Q: What does HSE give for CsAgCdS<sub>2</sub> (I-4m2)?
A: The density is 5.091 g/cm3, the average nearest-neighbor distance is 2.856 angstrom, the lattice parameter a is 4.329 angstrom, the unit-cell parameter c is 14.52 angstrom and the avg. NN distance at the S site (4 neighbors) is 2.639 angstrom.

Q: What does HSE give for K<sub>2</sub>AgBr<sub>7</sub> (I4/mmm)?
A: The density is 3.367 g/cm3, the average nearest-neighbor distance is 2.794 angstrom, the lattice parameter a is 8.052 angstrom, the unit-cell parameter c is 11.34 angstrom and the avg. NN distance at the K site (12 neighbors) is 4.037 angstrom.

Task: estimate the r²SCAN result for RhSn<sub>2</sub> (Fm-3m).
Answer: density 8.817 g/cm3, average nearest-neighbor distance 2.751 angstrom, lattice parameter a 6.353 angstrom and shortest interatomic distance involving Rh 2.751 angstrom
Experiment gives RhSn2 (CoGe2 type) a density of 9.39 g/cm³ (low-temperature form).

Q: What does r²SCAN give for TiTe<sub>3</sub>Se (Ama2)?
A: The density is 5.963 g/cm3, the average nearest-neighbor distance is 2.779 angstrom, the lattice parameter a is 7.002 angstrom, the unit cell dimension b is 9.215 angstrom, the unit-cell parameter c is 8.798 angstrom and the avg. NN distance at the Ti site (8 neighbors) is 2.835 angstrom.

Q: What does r²SCAN give for Ti3Ga4 (Immm)?
A: The density is 6.360 g/cm3, the average nearest-neighbor distance is 2.558 angstrom, the lattice parameter a is 3.073 angstrom, the unit cell dimension b is 4.074 angstrom, the unit-cell parameter c is 17.62 angstrom and the average distance from the Ti site to its first coordination shell is 2.803 angstrom.

Q: What does GGA-PBEsol give for SnPd (Pnma)?
A: The density is 9.861 g/cm3, the average nearest-neighbor distance is 2.657 angstrom, the lattice parameter a is 6.152 angstrom, the unit cell dimension b is 3.903 angstrom, the unit-cell parameter c is 6.315 angstrom and the avg. NN distance at the Sn site (7 neighbors) is 2.800 angstrom.
Experiment gives it a = 6.13 Å (oP8, on the paper's own axes).

Q: What does r2SCAN+D3(BJ) give for Sr<sub>3</sub>Bi<sub>2</sub>O<sub>4</sub>Te<sub>2</sub> (R-3m)?
A: The density is 6.962 g/cm3, the average nearest-neighbor distance is 2.685 angstrom, the lattice parameter a is 3.837 angstrom, the unit-cell parameter c is 56.13 angstrom and the avg. NN distance at the O site (6 neighbors) is 2.635 angstrom.

Task: estimate the r²SCAN result for HfV3CN2 (Imm2).
Answer: density 8.201 g/cm3, average nearest-neighbor distance 2.007 angstrom, lattice parameter a 4.245 angstrom, unit cell dimension b 4.315 angstrom, unit-cell parameter c 8.210 angstrom and average distance from the V site to its first coordination shell 2.098 angstrom

Task: estimate the r²SCAN result for Cu<sub>2</sub>MgSnS<sub>2</sub>Se<sub>2</sub> (C2).
Answer: density 4.598 g/cm3, average nearest-neighbor distance 2.369 angstrom, lattice parameter a 12.45 angstrom, unit cell dimension b 5.649 angstrom, unit-cell parameter c 5.663 angstrom and β (conventional cell) 116.8 °

Task: estimate the r²SCAN result for Hf<sub>2</sub>IrAl<sub>5</sub> (C2/m).
Answer: density 8.442 g/cm3, average nearest-neighbor distance 2.835 angstrom, lattice parameter a 9.746 angstrom, unit cell dimension b 5.926 angstrom, unit-cell parameter c 5.670 angstrom and β (conventional cell) 124.7 °

Task: estimate the r²SCAN result for In3Se2S2 (C2/m).
Answer: density 5.344 g/cm3, average nearest-neighbor distance 2.662 angstrom, lattice parameter a 14.71 angstrom, unit cell dimension b 3.918 angstrom, unit-cell parameter c 6.748 angstrom and β (conventional cell) 115.2 °

Q: What does r²SCAN give for Sr<sub>2</sub>SiH<sub>8</sub> (C2/m)?
A: The density is 2.455 g/cm3, the average nearest-neighbor distance is 1.872 angstrom, the lattice parameter a is 9.354 angstrom, the unit cell dimension b is 7.189 angstrom, the unit-cell parameter c is 4.520 angstrom and the β (conventional cell) is 109.8 °.

Q: What does r²SCAN give for KYIn2Cl6 (R3) (R3 order with 70% unlike pairs)?
A: The density is 2.952 g/cm3, the average nearest-neighbor distance is 2.780 angstrom, the lattice parameter a is 7.873 angstrom and the unit-cell parameter c is 35.86 angstrom.

Task: estimate the r²SCAN result for Ag<sub>7</sub>Sn (Fmmm).
Answer: density 10.07 g/cm3, average nearest-neighbor distance 2.906 angstrom, lattice parameter a 5.845 angstrom, unit cell dimension b 8.328 angstrom, unit-cell parameter c 11.84 angstrom and avg. NN distance at the Sn site (12 neighbors) 2.956 angstrom

Q: What does r²SCAN give for NaAgF<sub>2</sub> (Pmma)?
A: The density is 5.094 g/cm3, the average nearest-neighbor distance is 2.394 angstrom, the lattice parameter a is 5.916 angstrom, the unit cell dimension b is 3.226 angstrom, the unit-cell parameter c is 5.768 angstrom and the avg. NN distance at the Na site (6 neighbors) is 2.402 angstrom.

Q: What does r²SCAN give for HgCd<sub>2</sub>S<sub>2</sub>Te (P3m1)?
A: The density is 5.956 g/cm3, the average nearest-neighbor distance is 2.598 angstrom, the lattice parameter a is 4.325 angstrom, the unit-cell parameter c is 21.25 angstrom and the avg. NN distance at the Cd site (4 neighbors) is 2.637 angstrom.